Computed values

amorphous InGaZnO4 (cooled at 270 K/ps), Ga atom (bonded to 4 O; to 5 O without the defect; 2.34 Å from the defect) at an O vacancy holding one H (charge -1; as H on metal; the missing O was bonded to 2 In and 2 Ga; nearest metals Ga at 1.8 Å, Ga at 2.3 Å, In at 2.5 Å, Zn at 3.4 Å and In at 3.5 Å) by DFT (r2SCAN) (remark: not checked against measurements; a learned potential made the glass; the structure isn't a minimum in HSE06; it may ionize in a larger cell; metals trap two of the electrons, and in HSE06 such forms are almost never as stable as charge +1; includes a lasting rearrangement of the glass; without the cell's charged background, about 0.2 eV higher per unit of positive charge; with the core hole its sign may differ) → initial-state Ga 1s core-level shift (CLS) from the mean Ga binding energy in the defect-free film 0.08 eV, initial-state ΔBE(Ga 1s) vs. the same atom without the defect -0.21 eV